Simulation summary

DFT-r2SCAN predicts that Nb2N3 (P-4m2) has a ρ of 7.36 g cm⁻³, a signed distance to the hull of all other phases (positive above) of 26 meV atom⁻¹, an energy of cohesion of 6.56 eV per atom and a DOS at E<sub>F</sub> of 0.23 per eV per atom.
DFT-r2SCAN predicts that triclinic W<sub>2</sub>Sn<sub>5</sub>Sr<sub>4</sub>O<sub>12</sub> (P1) (spin polarization neglected) has a ρ of 6.11 g cm⁻³, an energy of cohesion of 5.36 eV per atom and a DOS at E<sub>F</sub> of 0.065 per eV per atom.